DFT results

MgNi2Cu (I4/mmm) by DFT-r2SCAN => average net Bader charge per Mg atom 1.58 e, average net Bader charge per Ni atom -0.59 e, average net Bader charge per Cu atom -0.40 e